DFT results

Experiment gives Cu (Fm-3m) a shear modulus of 48.3 GPa (293 K, 99.9% purity), a Young's modulus of 130 GPa (fcc, 298 K), a C11 of 168 GPa (fcc, single crystal, 298 K), a C12 of 121 GPa (single crystal, 300 K), a C44 of 75 GPa (cubic, single crystal, 298 K) and a Poisson's ratio of 0.343 (A1 (fcc)). At the LDA level, Cu in Fm-3m (remark: doubtful) shows a modulus of rigidity (Hill average) of 65.37 GPa, a Hill-averaged Young's modulus of 176.7 GPa, an elastic stiffness c11 of 243.5 GPa, an elastic stiffness c12 of 176.2 GPa, an elastic stiffness c44 of 101.8 GPa and a Hill-averaged Poisson ratio of 0.352.